Simulation summary

ScY2AlN4 (space group No. 111) / SevenNet-l3i5+D3(BJ) (machine-learned potential) / elastic constant C44: 51.96 GPa
SrCaZr2O6 (space group P4/mmm) / PBE / energy of formation: -3.21 eV/atom